formula; space group; functional; E_f [eV/atom]
Cs2KCdCl5; #26; r²SCAN+rVV10; -2.03
Mg4Pd3Bi; #123; r2SCAN meta-GGA; -0.54